According to DFT (LDA), Ga4Te2SeS (P3m1, trigonal) (ordering with P3m1 symmetry, 12% of pairs unlike) has an energy relative to the P3m1 order with 25% unlike pairs of 0.132 meV/atom.